* C6H15NO8 (P2_1), (100) slab, top layer H (out of HO), then H, O (out of HO) and H, from the bulk band edges: r2SCAN+rVV10 CBM depth below vacuum 1.57 eV